DFT results

formula	symmetry	theory	net moment [μB/atom]
Ti10Sn3Sb3	P-62m	PBEsol	0.00
MgGa2SnN4	Pc	r2SCAN	0.00
Sc3GeS2	Immm	r2SCAN	0.00
CaSn2O3	Pnma	HSE06	0.00